tetragonal FeHf4Si [P4/mcc, No. 124] by LDA (remark: doubtful: it includes the strain energy of another functional's geometry) -> formation energy from the elements -0.45 eV/atom
cubic PtSnGe [F-43m, No. 216] by r2SCAN-L (remark: doubtful: it includes the strain energy of another functional's geometry) -> formation energy from the elements -0.27 eV/atom
monoclinic GaAlCa2As2O2 [Cm, No. 8] by r2SCAN+D3(BJ) (remark: doubtful: it includes the strain energy of another functional's geometry) -> formation energy from the elements -1.96 eV/atom
monoclinic Al3WMo2O12 [C2/m, No. 12] by rMS-RPBEl (remark: doubtful: it includes the strain energy of another functional's geometry) -> formation energy from the elements -2.22 eV/atom
orthorhombic Pb2Sb2O4ICl [Amm2, No. 38] by MS0 -> formation energy from the elements -1.25 eV/atom
Zr2PdSi2 [Immm] by r2SCAN+SOC (remark: doubtful: it includes the strain energy of another functional's geometry) -> formation energy from the elements -0.98 eV/atom
monoclinic Cu2SbPS6 [Cm, No. 8] by HSE06 -> formation energy from the elements -0.17 eV/atom
orthorhombic AlGa2Ru3 [Cmmm, No. 65] by OFR2 (remark: doubtful: it includes the strain energy of another functional's geometry) -> formation energy from the elements -0.41 eV/atom
tetragonal Fe4Ge [I4/m, No. 87] by HSE06 (remark: doubtful: it includes the strain energy of another functional's geometry) -> formation energy from the elements 0.02 eV/atom
BaCaSb [P4/nmm] by PET-OMat-S (machine-learned potential) -> formation energy from the elements -0.86 eV/atom
orthorhombic Ga2Co3Fe3 [Pmmm, No. 47] by vdW-DF (remark: doubtful: it includes the strain energy of another functional's geometry) -> formation energy from the elements -0.04 eV/atom
tetragonal ZnCu2GeTe4 [I-42m, No. 121] by vdW-DF3-opt2 (remark: doubtful: it includes the strain energy of another functional's geometry) -> formation energy from the elements -0.12 eV/atom
orthorhombic SnCr4Nb4 [Imm2, No. 44] by LDA (remark: doubtful: it includes the strain energy of another functional's geometry) -> formation energy from the elements 0.14 eV/atom
monoclinic Bi2Sb2S3Te3 [Pm, No. 6], free-standing 2D crystal, 1 monolayer by PET-OMat-S+D3(BJ) (machine-learned potential) -> formation energy from the elements -0.21 eV/atom
hexagonal Sr3Na3As2Sb [P-62m, No. 189] by PBEsol -> formation energy from the elements -0.85 eV/atom
tetragonal RuCeSi3 [I4mm, No. 107] by r2SCAN+SOC (remark: doubtful: it includes the strain energy of another functional's geometry) -> formation energy from the elements -0.73 eV/atom
monoclinic Mo2NbTaAs8 [Pm, No. 6] by PBEsol -> formation energy from the elements -0.42 eV/atom
YPtZnAl2 [I4mm] by rev-vdW-DF2 (remark: doubtful: it includes the strain energy of another functional's geometry) -> formation energy from the elements -0.78 eV/atom
monoclinic InAlB4N2Sb4 [Cm, No. 8] by r²SCAN -> formation energy from the elements 0.05 eV/atom
orthorhombic HfSc2O5 [Cmcm, No. 63] by r²SCAN -> formation energy from the elements -3.89 eV/atom
In5BAs6 [Pm] by PBEsol -> formation energy from the elements -0.02 eV/atom
monoclinic RuMgO4 [P2/c, No. 13] by HSE06 (remark: doubtful: it includes the strain energy of another functional's geometry) -> formation energy from the elements -1.25 eV/atom
Cs2PdAuO4 [Amm2] by SevenNet-l3i5 (machine-learned potential) -> formation energy from the elements -0.84 eV/atom
monoclinic W2CuZnS8 [C2, No. 5] by r2SCAN+rVV10 -> formation energy from the elements -0.43 eV/atom